DFT results

Crystal	System	Functional	Remark	Reaction enthalpy at 298 K [kJ/mol]
gas-phase ligand exchange Ir(Me-amd)(CO)2 + AlCl3 → IrCl(CO)2 + Al(Me-amd)Cl2	Me-amd: N,N'-dimethylacetamidinate	PBE0-D3(BJ)//ωB97X-D3(BJ)	not checked against measurements	-5.2